Simulation summary

We ran GGA-PBEsol on In2Al4As5Bi (space group P3m1) (-2.25% biaxial strain in the (0001) plane, other dimensions held) and found that its strain energy is 12.58 meV atom⁻¹ and its average in-plane normal stress (+ tensile, − compressive) is -3.603 GPa.

When MgBi2O6 (space group P42/mnm) (-1.5% uniaxial strain along [110]) is calculated with SevenNet-l3i5 (machine-learned potential), the strain energy is 1.967 meV atom⁻¹ and the uniaxial stress (+ tensile, − compressive) is -3.162 GPa.

We ran r²SCAN on rhombohedral intermetallic Zr$_{2}$IrRu$_{3}$ (space group R$\bar{3}$m) ((0001) plane strained biaxially by +1.5%, remaining dimensions unchanged) and found that its strain energy is 12.13 meV atom⁻¹ and its average in-plane normal stress (+ tensile, − compressive) is 7.725 GPa.

We ran SCAN on KLaSn2O6 (space group P4/mmm) (-2.4% uniaxial strain along [100]) and found that its strain energy is 7.123 meV atom⁻¹ and its uniaxial stress (+ tensile, − compressive) is -7.068 GPa.

We ran r²SCAN on orthorhombic intermetallic Co$_{5}$Ga$_{6}$ (space group Immm) ([100] axis strained uniaxially by +1%) and found that its strain energy is 0.894 meV atom⁻¹ and its uniaxial stress (+ tensile, − compressive) is 2.486 GPa.

When pseudobrookite-type Sc$_{2}$TiO$_{5}$ ((001) plane strained biaxially by +2.4%, remaining dimensions unchanged) is calculated with r²SCAN, the strain energy is 17.23 meV atom⁻¹ and the average in-plane normal stress (+ tensile, − compressive) is 9.027 GPa.

We ran PET-MAD-S 1.6 (machine-learned potential) on 15R-ZnS (space group R3m) (+4.5% biaxial strain in the (0001) plane, other dimensions held) and found that its strain energy is 40.92 meV atom⁻¹ and its average in-plane normal stress (+ tensile, − compressive) is 6.740 GPa.

We ran mBEEF on orthorhombic tin platinum oxide (SnPtO$_{4}$) (space group Cmmm) (+0.75% (100) biaxial strain) and found that its strain energy is 1.725 meV atom⁻¹ and its average in-plane normal stress (+ tensile, − compressive) is 4.409 GPa.

When SbGaO2Se (space group P4mm) (+1.5% biaxial strain in the (001) plane) is calculated with MACE-MPA-0 (machine-learned potential), the strain energy is 4.439 meV atom⁻¹ and the average in-plane normal stress (+ tensile, − compressive) is 2.750 GPa.

We ran PET-OMAD-S (machine-learned potential) on orthorhombic tin germanide (SnGe) (space group Amm2) ([100] axis strained uniaxially by -1.5%) (remark: doubtful: it relaxed to a cell whose proportions differ from the given one's by over 8%) and found that its strain energy is 0.083 meV atom⁻¹ and its uniaxial stress (+ tensile, − compressive) is -0.043 GPa.

We ran rev-vdW-DF2 on trigonal ScGe$_{2}$SbTe$_{5}$ (space group P3m1) (-2% (0001) biaxial strain) and found that its strain energy is 6.335 meV atom⁻¹ and its average in-plane normal stress (+ tensile, − compressive) is -1.755 GPa.

We ran PET-OMat-S (machine-learned potential) on trigonal Mg$_{3}$Cd$_{3}$S$_{4}$Se$_{2}$ (space group P3m1) (+1.5% (0001) biaxial strain) and found that its strain energy is 3.043 meV atom⁻¹ and its average in-plane normal stress (+ tensile, − compressive) is 1.235 GPa.

We ran PET-MAD-S 1.6 (machine-learned potential) on orthorhombic cobalt monoboride (space group Pnma) (-0.75% (100) biaxial strain) and found that its strain energy is 1.462 meV atom⁻¹ and its average in-plane normal stress (+ tensile, − compressive) is -3.984 GPa.

We ran GGA-PBEsol on tetragonal yttrium nickel aluminum silicide (Y$_{2}$Ni$_{4}$AlSi$_{3}$) (space group P$\bar{4}$m2) (+1.6% (001) biaxial strain) and found that its strain energy is 4.037 meV atom⁻¹ and its average in-plane normal stress (+ tensile, − compressive) is 2.838 GPa.

When KNaCu2TeSe (space group P-3m1) (+5.4% shear strain between [11-20] and [1-100]) is calculated with GGA-PBEsol, the strain energy is 6.323 meV atom⁻¹ and the shear stress is 1.663 GPa.

When tetragonal intermetallic Fe$_{3}$Pt$_{12}$Al (space group P4/mmm) (+0.75% (001) biaxial strain) is calculated with MACE-MPA-0 (machine-learned potential), the strain energy is 1.501 meV atom⁻¹ and the average in-plane normal stress (+ tensile, − compressive) is 2.092 GPa.

When Hf4TeSe3 (space group C2) (-1.6% biaxial strain in the (010) plane) is calculated with SCAN+rVV10, the strain energy is 7.953 meV atom⁻¹ and the average in-plane normal stress (+ tensile, − compressive) is -4.087 GPa.

We ran r²SCAN on trigonal ZnHgSSe (space group P3m1) (-1.5% (10$\bar{1}$0) biaxial strain) and found that its strain energy is 3.678 meV atom⁻¹ and its average in-plane normal stress (+ tensile, − compressive) is -1.457 GPa.

When NbAs2 (space group C2/m) (-2% biaxial strain in the (100) plane) is calculated with SOGGA, the strain energy is 12.52 meV atom⁻¹ and the average in-plane normal stress (+ tensile, − compressive) is -5.679 GPa.

We ran GGA-PBEsol on orthorhombic potassium metaniobate (space group Amm2) (sheared by +3% between the [001] and [100] axes) and found that its strain energy is 2.908 meV atom⁻¹ and its shear stress is 2.508 GPa.

When wurtzite-stannite Ag$_{2}$HgSnSe$_{4}$ ([010] axis strained uniaxially by +1%) is calculated with GGA-PBEsol, the strain energy is 0.313 meV atom⁻¹ and the uniaxial stress (+ tensile, − compressive) is 0.376 GPa.

We ran PET-OMAD-S (machine-learned potential) on Pb5SnS3Te3 (space group P3m1) (+2.4% uniaxial strain along [0001], other dimensions held) and found that its strain energy is 2.926 meV atom⁻¹ and its uniaxial stress (+ tensile, − compressive) is 1.346 GPa.

When monoclinic intermetallic Ni$_{3}$Cu$_{7}$ (space group C2/m) (+2% (010) biaxial strain) is calculated with EAM (force field), the strain energy is 3.700 meV atom⁻¹ and the average in-plane normal stress (+ tensile, − compressive) is 2.360 GPa.

When tetragonal HfSi$_{5}$N$_{8}$ (space group I$\bar{4}$) (+2% (001) biaxial strain) is calculated with r²SCAN, the strain energy is 7.993 meV atom⁻¹ and the average in-plane normal stress (+ tensile, − compressive) is 6.335 GPa.

We ran PET-OMat-S (machine-learned potential) on orthorhombic intermetallic Ta$_{11}$Cr (space group Cmmm) (+0.8% (100) biaxial strain) and found that its strain energy is 1.052 meV atom⁻¹ and its average in-plane normal stress (+ tensile, − compressive) is 1.234 GPa.

When L12 Ni$_{3}$Fe (space group Pm$\bar{3}$m) ((111) plane strained biaxially by +4.5%, remaining dimensions unchanged) is calculated with MACE-MPA-0 (machine-learned potential), the strain energy is 60.96 meV atom⁻¹ and the average in-plane normal stress (+ tensile, − compressive) is 17.17 GPa.

We ran CHGNet 0.3.0 (machine-learned potential) on Mg4Zn3O7 (space group R3m) (-1.5% biaxial strain in the (11-20) plane) and found that its strain energy is 3.860 meV atom⁻¹ and its average in-plane normal stress (+ tensile, − compressive) is -4.174 GPa.

When LaAlTiO5 (space group C2/c) (-3% biaxial strain in the (001) plane) is calculated with PET-MAD-S 1.6 (machine-learned potential), the strain energy is 19.42 meV atom⁻¹ and the average in-plane normal stress (+ tensile, − compressive) is -8.552 GPa.

When monoclinic silicon(IV) selenide (space group P2$_{1}$/c) ([010] axis strained uniaxially by -3%) is calculated with GGA-PBEsol, the strain energy is 1.179 meV atom⁻¹ and the uniaxial stress (+ tensile, − compressive) is -0.477 GPa.

When tetragonal Ge$_{2}$SiN$_{4}$ (space group I$\bar{4}$2d) (+2% strain along [001], no Poisson relaxation) is calculated with HSE (remark: doubtful: two programs disagree under PBEsol), the strain energy is 4.346 meV atom⁻¹.

When monoclinic intermetallic TiNiAl$_{6}$ (space group C2) ([100] axis strained uniaxially by -0.8%) is calculated with MEAM (force field), the strain energy is 0.301 meV atom⁻¹ and the uniaxial stress (+ tensile, − compressive) is -0.809 GPa.

We ran SG4 on Ni2In3 (space group P-3m1) (+2.4% uniaxial strain along [0001]) (remark: doubtful) and found that its strain energy is 5.323 meV atom⁻¹.